Computed values

At the DFT-HSE06 level, Mo2Ag2NiAl3 (P4mm) shows a magnetic moment per atom of 0.23 Bohr magnetons per atom.
According to DFT-r2SCAN, Au2 Ni7 (P-31m) has a magnetic moment per atom of 0.52 Bohr magnetons per atom.